Simulation summary

Experimentally, GeO2 (rutile, P42/mnm) has an optical gap of 5.35 eV (direct-allowed transition). β-cristobalite-type GeO2 (space group No. 122) was studied in HSE06@PBE, where its theoretical energy band gap equals 5.64 eV.
Within PET-OMAD-S (machine-learned potential), Ni3O2 (space group No. 166) is found to have a lowest ω_opt(Γ) (< 0 if imaginary) of 157.2 cm^-1.
IrSn (space group No. 194) (at the lattice parameters of AuSn) was studied in revPBE, where its theoretical energy band gap equals 0.00 eV.
BiSbSc2 (space group No. 123) was studied in GGA-PBEsol, where its Hill-averaged shear modulus G_H equals 34.29 GPa, its Hill-averaged Young's modulus equals 88.06 GPa, its max. Γ phonon freq. (computed cell) equals 212.2 cm^-1, its mixing energy relative to ScSb and ScBi in the Fm-3m structure equals 5.154 meV/atom, its VRH Poisson's ratio equals 0.284 and its polycrystalline longitudinal sound velocity equals 4.063 km/s.
Within r²SCAN, HfN (space group No. 194) (remark: without LO-TO splitting) is found to have a maximum zone-center phonon frequency (no LO-TO splitting) of 648 cm^-1.
AlCTi3 (space group No. 221) was studied in GGA-PBE, where its heat of formation equals -0.62 eV/atom.
Within r²SCAN, ClCsO3 (space group No. 160) is found to have an electron effective mass of 1.40 m_e.
Within GGA-PBE, O3PbTi (space group No. 99) (remark: doubtful: it relaxed to a cell whose proportions differ from the given one's by over 8%) is found to have an electron effective mass of 1.02 m_e.